First-principles data

formula & symmetry & method & result \\
\hline
BaCu2GaGe & P4/nmm & r2SCAN & per-atom electron population of the occupied Ba(5p) states 6.0; DOS-weighted average of E − EF over occupied Ba 5p states -13.08 eV; per-atom electron population of the occupied Cu(3d) states 9.7; DOS-weighted average of E − EF over occupied Cu 3d states -3.08 eV; per-atom electron population of the occupied Ga(4s) states 1.4; DOS-weighted average of E − EF over occupied Ga 4s states -5.91 eV \\
Rb2GeCl2F4 & C2/m & r2SCAN & absolute value of eQV_zz/h at the germanium nucleus 33.0 MHz; frequency of the uppermost Ge NQR line 5.49 MHz; principal component of the electric field gradient at the chlorine site 16.2 ×10²¹ V/m²; asymmetry parameter of the electric field gradient at Cl 0.04; absolute value of eQV_zz/h at the chlorine nucleus 32.1 MHz; frequency of the uppermost Cl NQR line 16.1 MHz \\
Sc4MgO & C2/c & r2SCAN & net spin moment 0.30 Bohr magnetons per atom \\
C40H24N2Ni2O10 & P-1 & r2SCAN+rVV10 & 44 component of the elastic stiffness tensor in Voigt notation 4.0 GPa; 55 component of the elastic stiffness tensor in Voigt notation 17.5 GPa; 66 component of the elastic stiffness tensor in Voigt notation 6.9 GPa; 14 component of the elastic stiffness tensor in Voigt notation 5.2 GPa; 15 component of the elastic stiffness tensor in Voigt notation -6.7 GPa; 16 component of the elastic stiffness tensor in Voigt notation 1.6 GPa \\
Cr3NiSb4 & P-3m1 & r2SCAN & average volume of chromium atoms by Bader partitioning 12.8 Å3; average volume of nickel atoms by Bader partitioning 13.7 Å3; average volume of antimony atoms by Bader partitioning 27.1 Å3 \\
NbVMn2 & P4/mmm & r2SCAN & magnetic moment on the niobium atom -0.97 μB; magnetic moment on the vanadium atom -2.07 μB; magnetic moment on the manganese atom 2.69 μB \\
Pd3PtCu4 & P4/mmm & r2SCAN & σ_abs/V for a small spherical nanoparticle in water at λ = 400–700 nm 19 μm²/μm³; σ_abs/V for a small spherical nanoparticle in water at λ = 700–1350 nm 4.6 μm²/μm³ \\
BiBO3 & R-3c & r2SCAN & valence-band separation Ev1 − Ev2 1.93 eV \\